Computed values

Mn substituting for Si at the Σ11 (113)[1-10] symmetric tilt grain boundary in fluorite CoSi2, solute coverage of 1.07 nm⁻² by r²SCAN (remark: not checked against measurements) => energy of segregation from the same kind of site in bulk CoSi2 to the most stable site (negative if bound) -0.69 eV